Within LAK with a full core hole on r2SCAN geometries, an O atom (neighbours Zn at 1.96 Å (which has 4 O), In at 2.10 Å (4 O), In at 2.24 Å (6 O), In at 2.37 Å (6 O)) in melt-quenched amorphous InGaZnO$_{4}$ (quench rate 270 K/ps) (sample 6, generated by quenching, no defect introduced, smeared by 1 eV, energy axis anchored to the peak position measured for ZnO) (remark: not checked against measurements; a learned potential made the glass) is found to have a σ$_{abs}$ at the only O K-edge peak of 1.04 Mb.